Simulation summary

compound	case	method	remark	reaction energy of the ligand's uptake [eV]
HfF4(100)	reaction HfCl* + F* + HCl(g) → HfCl2* + HF(g) at a top Hf atom (originally bonded to 6 F), 1.52 nm² supercell	HSE06-D3(BJ)//r²SCAN+rVV10	not checked against measurements; a state may be metastable	0.26